Simulation summary

Calculations on Ga2 Li3 N3 (R-3m, #166) with HSE06 yield an E_f of -0.48 eV per atom.

With r2SCAN, we obtain for C1 Re2 Ta3 (P4132, #213) an E_f of -0.35 eV per atom.

Calculations on Au8 In7 Se16 Sn1 (P-4, #81) with HSEsol yield an E_f of -0.40 eV per atom.

With HSE06, we obtain for Cu1 Mg1 Na1 S4 Sn1 (Pc, #7) an E_f of -0.91 eV per atom.

Calculations on Cu1 Gd1 Ge24 H1 P5 Si32 (P1, #1) with r2SCAN yield an E_f of 0.00 eV per atom.

With r2SCAN, we obtain for ZnBe4Te5 (R3m) an E_f of -0.47 eV per atom.

With r²SCAN+rVV10, we obtain for Se2 Si9 (P-4m2, #115) an E_f of -0.09 eV per atom.

Calculations on Ge4 Se1 Te3 (P3m1, #156) with r2SCAN yield an E_f of -0.10 eV per atom.

Calculations on Hg3 Re4 Ti5 (P4/mmm, #123) with r²SCAN+rVV10 yield an E_f of -0.31 eV per atom.

Calculations on Au4Al3 (I4/mmm) with r2SCAN yield an E_f of -0.36 eV per atom.

Calculations on Mg7 Ni4 O17 V4 (P1, #1) with HSE06 yield an E_f of -2.41 eV per atom.

With HSEsol, we obtain for As1 Cu2 Li1 S4 (I-4, #82) an E_f of -0.52 eV per atom.

With r2SCAN, we obtain for Lu2PtGe6 (Cmce) an E_f of -0.57 eV per atom.

Calculations on Ni4 Pt2 V1 W2 (Immm, #71) with r2SCAN yield an E_f of -0.22 eV per atom.

With PBEsol, we obtain for Co1 Pt4 (I4/mmm, #139) an E_f of -0.05 eV per atom.

Calculations on NaCdInBr4 (Pnma) with r2SCAN yield an E_f of -1.18 eV per atom.

With r2SCAN, we obtain for Al8 Ga5 Li3 Mg1 N16 Sr3 (P1, #1) an E_f of -1.06 eV per atom.

Calculations on Fe1 Pd3 Tl1 (Cmmm, #65) with r2SCAN yield an E_f of -0.18 eV per atom.

Calculations on Al1 Cs1 Mg1 Te3 (C2/c, #15) with r²SCAN+rVV10 yield an E_f of -1.01 eV per atom.

With PBEsol, we obtain for Ni1 Ru2 Sc2 Si1 (Cmcm, #63) an E_f of -0.69 eV per atom.

Calculations on GaAl5O9 (P3c1) with r2SCAN yield an E_f of -3.10 eV per atom.

With r2SCAN, we obtain for Cu1 Ta2 W1 (P4/nmm, #129) an E_f of -0.04 eV per atom.

Calculations on Ac1 Hf2 N4 Nb1 (R-3m, #166) with r2SCAN yield an E_f of -1.52 eV per atom.

Calculations on Ni6In2C (Fm-3m) with r2SCAN yield an E_f of -0.11 eV per atom.